Calculated properties

diffusion of Ir through the fcc Rh lattice by r2SCAN (remark: this method missed its lab check) -> energy of the substitutional Ir above the most stable state of Ir there 0.00 eV, energy of the pair of substitutional Ir and a vacancy on Rh sites above the most stable state of Ir there 1.78 eV